Calculations on the reaction Ga* + Hacac(g) → Ga(acac)* + H* (on O) at a top Ga atom (originally bonded to 3 O) on pristine β-Ga2O3(010) (1.37 nm^2 surface supercell) with RPBE//r2SCAN+rVV10 (remark: not checked against measurements; the surface is metastable, as it has a lower form) yield a ΔE of ligand uptake of -1.70 eV.

With rev-vdW-DF2//r2SCAN+rVV10, we obtain for the reaction O-Hf(MeCp)2(OMe)* + H2O → O-Hf(MeCp)(OH)(OMe)* + MeCpH (co-reactant's ligand exchange; following O-H* + Hf(MeCp)2Me(OMe) → O-Hf(MeCp)2(OMe)* + CH4; the grafted Hf is bonded to one O of the surface) on α-cristobalite SiO2(101) with 4.9 single silanols per nm² (1.63 nm² cell) (remark: not checked against measurements) a precursor-state adsorption energy before reaction (negative = bound) of -0.70 eV, a reaction energy after desorption of the gaseous product, relative to the separated reactants of 0.23 eV, a reaction energy at the most stable site found, from separated reactants to separated products of -0.20 eV, a reaction energy excluding product desorption (separated reactants to adsorbed products) of -0.38 eV and an energy required to desorb the gaseous product of 0.61 eV.

With RPBE, we obtain for Cu at the coincidence interface of Ru(0001) with N-terminated wurtzite AlN(000-1) (one solute atom per 0.76 nm², matched at 4:3 surface cells, rotated by 30°, AlN strained by 0.5% and 0.5%) (remark: the same calculation in r2SCAN missed its lab check; an idealized interface, with no sites tried inside the AlN) a solute-induced change in the work of separation per solute atom in the Rice-Wang model, solute on the Ru side after fracture (negative = embrittling) of -0.30 eV.

Calculations on an O vacancy with added H near the interface of amorphous Al2O3 on amorphous InGaZnO4 (0.2 Å into the amorphous InGaZnO4 from interface 1) with HISS (remark: one site in one model; the glass itself may hold the carrier; the passivant doesn't stay bonded at the defect; its depth differs with its charge; the same calculation in HSE06 missed its lab check) yield a (+3/+1) charge transition level above the VBM of amorphous InGaZnO4 of 3.17 eV.

Calculations on Au on Ga's site in zinc-blende GaAs [F-43m] with r2SCAN (remark: the spin is unsure) yield a no. of unpaired e⁻ (charge -1) of 1, a no. of unpaired e⁻ (charge -2) of 0.0 and a μ_Au in the PAW sphere at defect charge state q = -1 of 0.15 μB.

With r2SCAN ΔSCF on HSE06 geometries, we obtain for a Ga atom (bonded to 4 N at 1.94 to 1.96 Å; 3.4 Å from the defect's centre; 1.6 Å into the Al0.25Ga0.75N from the interface at the Ga face (0001) of GaN) at interstitial H (charge +1; 2.7 Å into the Al0.25Ga0.75N from the interface at the Ga face (0001) of GaN) in a stack of pseudomorphic Al0.25Ga0.75N/GaN(0001) (remark: atoms' shifts narrowly missed their lab check; one small model of the interface; the alloy is an ordered stand-in; includes this model's interface dipole) a Ga 2p BE shift (reference: mean line position inside defect-free GaN) of 0.42 eV.

Calculations on the O_i–O_i pair in HfZrO4 [#7] (polar orthorhombic phase, Hf and Zr in alternate (001) planes, charge +1, spin 1/2, about C1 symmetry, nucleus: Hf with 8 O at 2.05 to 2.36 Å, 2.19 Å from the atom with the most spin) with PBEsol on HSE06 geometries (remark: this charge is never the stable one) yield a Voronoi atomic spin population ρ of -0.006 electrons.

Calculations on the transition state of the gas-phase reaction HfCpCl3 + Si(OOH)(OSiH3)3 → Hf(OOSi(OSiH3)3)CpCl2 + HCl (singlet path; second reactant: a molecular model of a hydroperoxide; surface modeled: silica) with ωB97X-D3(BJ) (remark: another of the model's groups binds in the highest saddle, which may lie too low) yield an abs(ν_imag) of 355 cm-1, a r(Hf–O) for the extra bond linking the two reactants of 2.20 angstrom, a Hf-O MBO (additional reactant–reactant bond) of 0.33 and a net charge of the first reactant fragment from Hirshfeld population analysis of 0.05 e.

With CCSD(T)//ωB97X-D3(BJ), we obtain for dissociative electron ionisation of an isolated Co(OH)2 molecule into Co(OH)⁺, neutral OH and 2 outgoing electrons (remark: not checked against measurements) an E_th (thermochemical, 0 K) of 12.45 eV.

Calculations on a Cl atom (bonded to 3 W of the surface) of adsorbed atomic Cl on bare (110)-oriented tungsten surface (areal coverage of 0.88 per square nanometer) with r2SCAN ΔSCF on r2SCAN+rVV10 geometries (remark: not checked against measurements) yield a ΔBE(Cl 2p3/2) vs. Cl bonded to H in HCl(g) (adsorbate-free surface work function Φ added) of -2.89 eV, an initial-state contribution to the Cl 2p3/2 core-level shift relative to Cl bonded to H in gas-phase HCl, with the work function of the adsorbate-free surface added of 1.52 eV and a core-hole screening part of the Cl 2p3/2 CLS relative to Cl bonded to H in an isolated HCl molecule, with the pre-adsorption surface work function added to the binding energy of -4.41 eV.

Calculations on the etch step (*Si)SiF3 + HF(g) → *SiH + SiF4(g) (HF breaking the last Si-Si back bond; once the site has reacted with 2 F2) on Si(110) with a single fluorine atom chemisorbed on each first-layer silicon atom (supercell cross-section 1.25 nm²) with RPBE//r2SCAN+rVV10 (remark: r2SCAN+rVV10 missed its lab check on barriers; a higher saddle may lie on the way; a lower path may exist; may include the relief of strain in an etched pit) yield a ΔE‡_rev (adsorbed products → TS) of 5.24 eV.

With r2SCAN with HSE06 band edges, we obtain for an As_i center in zinc-blende GaP (remark: a lower state may be missing; the guest may have taken a host atom's site) a (+1/0) thermodynamic transition level above the valence band edge of 0.90 eV and a (+1/0) thermodynamic transition level below the conduction band edge of 1.36 eV.

With r2SCAN, we obtain for an O atom (bonded to 1 Ga and 3 Zn; 2.91 Å from the defect) at an O vacancy holding one H (charge -1; as H on metal; the missing O was bonded to 1 In and 2 Zn; nearest metals Zn at 1.9 Å, Zn at 2.2 Å, In at 2.4 Å, In at 2.8 Å and Zn at 3.1 Å) in amorphous In-Ga-Zn oxide (In:Ga:Zn = 2:1:3) (remark: such values missed their lab check; a learned potential made the glass; it may ionize in a larger cell; metals trap two of the electrons, and in HSE06 such forms are almost never as stable as charge +1) a nuclear quadrupole coupling constant C_Q of ¹⁷O of -3.33 MHz and an EFG asymmetry parameter η of 0.62.

With scalar-relativistic r2SCAN, we obtain for the Sb–Bi pair (neutral atoms, isolated) (lowest-energy electronic state found) a highest occupied one-electron energy level at an internuclear separation of 0.9 Å of -2.93 eV, a highest occupied one-electron energy level at an internuclear separation of 1 Å of -2.75 eV, a highest occupied one-electron energy level at an internuclear separation of 1.1 Å of -3.06 eV, a highest occupied one-electron energy level at an internuclear separation of 1.2 Å of -3.48 eV, a highest occupied one-electron energy level at an internuclear separation of 1.3 Å of -3.87 eV and a highest occupied one-electron energy level at an internuclear separation of 1.4 Å of -4.21 eV.

Calculations on LaIr3Ge2 [#191] (cell and coordinates from the r²SCAN meta-GGA) with r2SCAN yield a Sharvin conductance per unit area through the (0001) plane of 0.708 ×10¹⁵ S/m², a Sharvin conductance per unit area through the (10-10) plane of 0.244 ×10¹⁵ S/m², a Sharvin conductance per unit area through the (11-20) plane of 0.245 ×10¹⁵ S/m² and a Sharvin conductance per unit area through the (10-11) plane of 0.594 ×10¹⁵ S/m².

With RPBE on r2SCAN+rVV10 geometries, we obtain for one K atom on free-standing graphene with a divacancy whose 4 rim atoms each carry one H (remark: not checked against measurements) a trans-sheet penetration energy barrier measured from the as-landed position of 4.28 eV.

Calculations on the reaction Al(C2H5)* + 2 F* → AlF2(C2H5)(g) at the added Al atom (originally bonded to 5 F) on α-AlF3(01-12) carrying one AlF3 adspecies (1.92 nm^2 surface supercell) with RPBE//r2SCAN+rVV10 (remark: not checked against measurements) yield an etch product desorption energy of 1.72 eV.

Calculations on the reaction Al(acac)Cl* → Al(acac)* + Cl* on Al/Sc-terminated Al3Sc(111) (acac: acetylacetonate) with rev-vdW-DF2 (remark: this method missed its lab check; an earlier saddle may be higher) yield an activation energy (E_a) relative to the adsorbed reactant state of 0.35 eV.

Calculations on a 6-layer stack of BN in Ab Bc Ca Ab Bc Ca stacking (atomic planes listed from the bottom, A/B/C for anions and a/b/c for cations) with HSE06 on r2SCAN+rVV10 geometries (remark: not checked against measurements) yield a layer 6 contribution to the VBM (layers counted from the bottom) of 0.00 %, a CBM energy at the M point referenced to the top-surface vacuum level of -0.876 eV, a share of the CBM partial charge density in layer 1 from the bottom of 0.00 %, a share of the CBM partial charge density in layer 2 from the bottom of 2 %, a share of the CBM partial charge density in layer 3 from the bottom of 10 % and a share of the CBM partial charge density in layer 4 from the bottom of 24 %.

With HSE06 at r2SCAN's lattice, we obtain for a N_i center in baddeleyite-type HfO2 (charge +3, C1 symmetry, local vibrational mode: the 3rd highest of 3) (remark: its lab check passed, but had no case like this) a harmonic frequency ω of 914 cm-1.

Calculations on the gas-phase dissociative electron attachment e⁻ + EtSH → CH3CH2S⁻ + H (parent molecule: ethanethiol) with B2GP-PLYP-D3(BJ)//ωB97X-D3(BJ) (remark: not checked against measurements) yield an E_th (thermochemical, 0 K) of 1.75 eV.

Calculations on Ru(CH2CHCHCH2)(PhEt) adsorbed on Ru(10-15) (PhEt: ethylbenzene) with r2SCAN+rVV10//rev-vdW-DF2 (remark: the same calculation in rev-vdW-DF2 missed its lab check) yield a surface binding energy of the adsorbate, E_b (negative if bound) of -5.07 eV and a formation energy referenced to solid Ru and gas-phase CH4 and H2 of 9.53 eV.

With r2SCAN+rVV10, we obtain for the reaction Zr(NH2)2* + F* + NH3(g) → Zr(NH2)3* + HF(g) at a top Zr atom (originally bonded to 6 F) on (100) face of β-ZrF4 (1.54 nm^2 surface supercell) (remark: not checked against measurements; a state may be metastable) a ΔE of ligand uptake of 1.02 eV.

Calculations on Hf0.5Zr0.5O2, tetragonal, S.G. P42/nmc, cation sites 12.5% Gd and 12.5% Nb (relaxed lattice parameters and positions (zero stress), one Hf12Zr12Gd4Nb4O64 SQS, no configurational averaging) with r2SCAN+rVV10 yield an average Born effective charge of Gd of 4.11 e, an average Born effective charge of Hf of 5.35 e, an average Born effective charge of Zr of 5.44 e, an average Born effective charge of Nb of 5.96 e and an average Born effective charge of O of -2.65 e.